{"compound": "Ti3PdO", "space_group": "Cmcm", "method": "r²SCAN", "average surface energy γ_avg of the Wulff particle [J m⁻²]": 1.93, "Wulff area fraction of the main facet family [%]": 33.4, "equilibrium morphology flatness": 1, "elongation of the equilibrium crystal habit": 1.1, "particle sphericity from the Wulff construction": 0.95, "formation energy at a particle size of 5 nm [eV/atom]": -1.195}
{"compound": "Nb4SnC3", "space_group": "P63/mmc", "method": "GGA-PBEsol", "average surface energy γ_avg of the Wulff particle [J m⁻²]": 2.01, "Wulff area fraction of the main facet family [%]": 38.1, "equilibrium morphology flatness": 1.18, "elongation of the equilibrium crystal habit": 1, "particle sphericity from the Wulff construction": 0.93, "formation energy at a particle size of 5 nm [eV/atom]": -0.377}
{"compound": "HfSi", "space_group": "Cmcm", "method": "r²SCAN", "average surface energy γ_avg of the Wulff particle [J m⁻²]": 1.692, "Wulff area fraction of the main facet family [%]": 72, "equilibrium morphology flatness": 1.03, "elongation of the equilibrium crystal habit": 1.14, "particle sphericity from the Wulff construction": 0.89, "formation energy at a particle size of 5 nm [eV/atom]": -0.614}
{"compound": "ThCCl", "space_group": "C2/m", "method": "r²SCAN+rVV10", "average surface energy γ_avg of the Wulff particle [J m⁻²]": 0.31, "Wulff area fraction of the main facet family [%]": 78, "equilibrium morphology flatness": 7.123, "elongation of the equilibrium crystal habit": 1.19, "particle sphericity from the Wulff construction": 0.51, "formation energy at a particle size of 5 nm [eV/atom]": -1.386}
{"compound": "Sr3Ga2O6", "space_group": "I4/mmm", "method": "r²SCAN", "average surface energy γ_avg of the Wulff particle [J m⁻²]": 0.91, "Wulff area fraction of the main facet family [%]": 36, "equilibrium morphology flatness": 1.159, "elongation of the equilibrium crystal habit": 1, "particle sphericity from the Wulff construction": 0.91, "formation energy at a particle size of 5 nm [eV/atom]": -2.548}
{"compound": "YHf2B6", "space_group": "P6/mmm", "method": "r²SCAN", "average surface energy γ_avg of the Wulff particle [J m⁻²]": 2.80, "equilibrium morphology flatness": 1.092, "elongation of the equilibrium crystal habit": 1, "particle sphericity from the Wulff construction": 0.95, "formation energy at a particle size of 5 nm [eV/atom]": -0.704}
{"compound": "Heusler Rh2MnSn", "space_group": "Fm-3m", "method": "r²SCAN", "average surface energy γ_avg of the Wulff particle [J m⁻²]": 1.587, "equilibrium morphology flatness": 1, "elongation of the equilibrium crystal habit": 1, "particle sphericity from the Wulff construction": 0.92, "formation energy at a particle size of 5 nm [eV/atom]": -0.399}
{"compound": "Th2Co2In", "space_group": "P4/mbm", "method": "r²SCAN+rVV10", "average surface energy γ_avg of the Wulff particle [J m⁻²]": 1.449, "Wulff area fraction of the main facet family [%]": 42, "equilibrium morphology flatness": 1.05, "elongation of the equilibrium crystal habit": 1, "particle sphericity from the Wulff construction": 0.95, "formation energy at a particle size of 5 nm [eV/atom]": -0.015}
{"compound": "Y2O3", "space_group": "R-3", "method": "r²SCAN", "average surface energy γ_avg of the Wulff particle [J m⁻²]": 1.365, "Wulff area fraction of the main facet family [%]": 19, "equilibrium morphology flatness": 1.03, "elongation of the equilibrium crystal habit": 1, "particle sphericity from the Wulff construction": 0.94, "formation energy at a particle size of 5 nm [eV/atom]": -3.680, "experiment": "Y2O3 (cubic, Ia-3): mean surface energy = 1.66 J/m² (surface enthalpy)"}
{"compound": "RuGe2", "space_group": "Cmce", "method": "r²SCAN", "average surface energy γ_avg of the Wulff particle [J m⁻²]": 1.07, "Wulff area fraction of the main facet family [%]": 47, "equilibrium morphology flatness": 1.05, "elongation of the equilibrium crystal habit": 1.05, "particle sphericity from the Wulff construction": 0.88, "formation energy at a particle size of 5 nm [eV/atom]": -0.006}
{"compound": "MgHf4N5", "space_group": "I4/m", "method": "GGA-PBEsol", "average surface energy γ_avg of the Wulff particle [J m⁻²]": 1.68, "equilibrium morphology flatness": 1, "elongation of the equilibrium crystal habit": 1.01, "particle sphericity from the Wulff construction": 0.81, "formation energy at a particle size of 5 nm [eV/atom]": -1.604}
{"compound": "YTa3N6", "space_group": "P2_1/m", "method": "r²SCAN", "remark": "with most of the surface rearranged", "average surface energy γ_avg of the Wulff particle [J m⁻²]": 1.328, "Wulff area fraction of the main facet family [%]": 24, "equilibrium morphology flatness": 1.45, "elongation of the equilibrium crystal habit": 1.08, "particle sphericity from the Wulff construction": 0.91, "formation energy at a particle size of 5 nm [eV/atom]": -1.167}
{"compound": "Fe2Ni3", "space_group": "Cmmm", "method": "r²SCAN", "average surface energy γ_avg of the Wulff particle [J m⁻²]": 2.435, "equilibrium morphology flatness": 1.01, "elongation of the equilibrium crystal habit": 1.01, "particle sphericity from the Wulff construction": 0.95, "formation energy at a particle size of 5 nm [eV/atom]": 0.099}
{"compound": "Sc4GaTe", "space_group": "P4/nmm", "method": "r²SCAN+rVV10", "average surface energy γ_avg of the Wulff particle [J m⁻²]": 1.23, "Wulff area fraction of the main facet family [%]": 34, "equilibrium morphology flatness": 1.081, "elongation of the equilibrium crystal habit": 1, "particle sphericity from the Wulff construction": 0.95, "formation energy at a particle size of 5 nm [eV/atom]": -0.498}
{"compound": "Y2AsO", "space_group": "R-3m", "method": "r²SCAN+rVV10", "average surface energy γ_avg of the Wulff particle [J m⁻²]": 0.819, "Wulff area fraction of the main facet family [%]": 44, "equilibrium morphology flatness": 1, "elongation of the equilibrium crystal habit": 1.04, "particle sphericity from the Wulff construction": 0.91, "formation energy at a particle size of 5 nm [eV/atom]": -2.162}
{"compound": "Fe3Sn", "space_group": "P6_3/mmc", "method": "GGA-PBEsol", "average surface energy γ_avg of the Wulff particle [J m⁻²]": 1.535, "Wulff area fraction of the main facet family [%]": 61, "equilibrium morphology flatness": 1, "elongation of the equilibrium crystal habit": 1.32, "particle sphericity from the Wulff construction": 0.91, "formation energy at a particle size of 5 nm [eV/atom]": 0.222}
{"compound": "LaMg3Ag2", "space_group": "P6/mmm", "method": "r²SCAN+rVV10", "average surface energy γ_avg of the Wulff particle [J m⁻²]": 1.069, "Wulff area fraction of the main facet family [%]": 26, "equilibrium morphology flatness": 1, "elongation of the equilibrium crystal habit": 1.09, "particle sphericity from the Wulff construction": 0.98, "formation energy at a particle size of 5 nm [eV/atom]": -0.024}
{"compound": "YZr2N3", "space_group": "P-3m1", "method": "r²SCAN", "average surface energy γ_avg of the Wulff particle [J m⁻²]": 1.453, "Wulff area fraction of the main facet family [%]": 99, "equilibrium morphology flatness": 1, "elongation of the equilibrium crystal habit": 1.01, "particle sphericity from the Wulff construction": 0.81, "formation energy at a particle size of 5 nm [eV/atom]": -1.786}
{"compound": "Sc4SiTe3", "space_group": "R-3m", "method": "r²SCAN+rVV10", "average surface energy γ_avg of the Wulff particle [J m⁻²]": 0.709, "Wulff area fraction of the main facet family [%]": 89, "equilibrium morphology flatness": 1.01, "elongation of the equilibrium crystal habit": 1, "particle sphericity from the Wulff construction": 0.82, "formation energy at a particle size of 5 nm [eV/atom]": -1.048}
{"compound": "Cu3ScO6", "space_group": "C2/m", "method": "r²SCAN", "average surface energy γ_avg of the Wulff particle [J m⁻²]": 0.568, "Wulff area fraction of the main facet family [%]": 56, "equilibrium morphology flatness": 2.59, "elongation of the equilibrium crystal habit": 1.12, "particle sphericity from the Wulff construction": 0.73, "formation energy at a particle size of 5 nm [eV/atom]": -1.236}
{"compound": "Zr2GeTe", "space_group": "P6_3/mmc", "method": "r²SCAN+rVV10", "average surface energy γ_avg of the Wulff particle [J m⁻²]": 1.43, "Wulff area fraction of the main facet family [%]": 35, "equilibrium morphology flatness": 1, "elongation of the equilibrium crystal habit": 1.05, "particle sphericity from the Wulff construction": 0.95, "formation energy at a particle size of 5 nm [eV/atom]": -0.782}
{"compound": "HfZrC", "space_group": "Imma", "method": "r²SCAN", "average surface energy γ_avg of the Wulff particle [J m⁻²]": 2.074, "equilibrium morphology flatness": 1.01, "elongation of the equilibrium crystal habit": 1, "particle sphericity from the Wulff construction": 0.90, "formation energy at a particle size of 5 nm [eV/atom]": -0.460}
{"compound": "Ta2Si", "space_group": "I4/mcm", "method": "r²SCAN", "average surface energy γ_avg of the Wulff particle [J m⁻²]": 2.74, "equilibrium morphology flatness": 1.1, "elongation of the equilibrium crystal habit": 1, "particle sphericity from the Wulff construction": 0.96, "formation energy at a particle size of 5 nm [eV/atom]": -0.270}
{"compound": "BiSnO2Br", "space_group": "Cmcm", "method": "r²SCAN+rVV10", "average surface energy γ_avg of the Wulff particle [J m⁻²]": 0.52, "Wulff area fraction of the main facet family [%]": 25, "equilibrium morphology flatness": 1.02, "elongation of the equilibrium crystal habit": 1.24, "particle sphericity from the Wulff construction": 0.96, "formation energy at a particle size of 5 nm [eV/atom]": -1.245}
{"compound": "MgGaF5", "space_group": "P-1", "method": "r²SCAN", "average surface energy γ_avg of the Wulff particle [J m⁻²]": 0.569, "Wulff area fraction of the main facet family [%]": 31, "equilibrium morphology flatness": 1.3, "elongation of the equilibrium crystal habit": 1.25, "particle sphericity from the Wulff construction": 0.89, "formation energy at a particle size of 5 nm [eV/atom]": -3.206}
{"compound": "Tb2In3Pb3", "space_group": "Pmmm", "method": "r²SCAN+rVV10", "average surface energy γ_avg of the Wulff particle [J m⁻²]": 0.74, "equilibrium morphology flatness": 1.02, "elongation of the equilibrium crystal habit": 1, "formation energy at a particle size of 5 nm [eV/atom]": -0.321}
{"compound": "Sc3GeSe2", "space_group": "Fddd", "method": "r²SCAN+rVV10", "average surface energy γ_avg of the Wulff particle [J m⁻²]": 0.827, "Wulff area fraction of the main facet family [%]": 67, "equilibrium morphology flatness": 1, "elongation of the equilibrium crystal habit": 1, "formation energy at a particle size of 5 nm [eV/atom]": -1.470}
{"compound": "ScAsTe", "space_group": "P4/nmm", "method": "r²SCAN+rVV10", "average surface energy γ_avg of the Wulff particle [J m⁻²]": 0.57, "Wulff area fraction of the main facet family [%]": 45, "equilibrium morphology flatness": 1.98, "elongation of the equilibrium crystal habit": 1, "particle sphericity from the Wulff construction": 0.85, "formation energy at a particle size of 5 nm [eV/atom]": -1.008}
{"compound": "Sc2S", "space_group": "R-3m", "method": "r²SCAN+rVV10", "average surface energy γ_avg of the Wulff particle [J m⁻²]": 1.031, "Wulff area fraction of the main facet family [%]": 84, "equilibrium morphology flatness": 1, "elongation of the equilibrium crystal habit": 1, "formation energy at a particle size of 5 nm [eV/atom]": -1.208}
{"compound": "Ba2Si", "space_group": "Pnma", "method": "r²SCAN+rVV10", "average surface energy γ_avg of the Wulff particle [J m⁻²]": 0.63, "Wulff area fraction of the main facet family [%]": 21, "equilibrium morphology flatness": 1.03, "elongation of the equilibrium crystal habit": 1.09, "particle sphericity from the Wulff construction": 0.95, "formation energy at a particle size of 5 nm [eV/atom]": -0.284}
{"compound": "LiZr3Te6", "space_group": "P-31m", "method": "optB86b-vdW", "average surface energy γ_avg of the Wulff particle [J m⁻²]": 0.47, "Wulff area fraction of the main facet family [%]": 33, "equilibrium morphology flatness": 1.84, "elongation of the equilibrium crystal habit": 1, "particle sphericity from the Wulff construction": 0.86, "formation energy at a particle size of 5 nm [eV/atom]": -0.832}
{"compound": "Sc3SnO", "space_group": "Pm-3m", "method": "r²SCAN+rVV10", "average surface energy γ_avg of the Wulff particle [J m⁻²]": 1.207, "Wulff area fraction of the main facet family [%]": 42, "equilibrium morphology flatness": 1, "elongation of the equilibrium crystal habit": 1, "particle sphericity from the Wulff construction": 0.95, "formation energy at a particle size of 5 nm [eV/atom]": -1.497}